Within r²SCAN, against HSE06's band edges, a potassium-on-barium substitution in trigonal BaCa2O3 in P-3m1 is found to have a defect's acceptor level, above the valence-band top of 0.58 eV and a defect's deepest level, from the nearer band edge of 0.58 eV.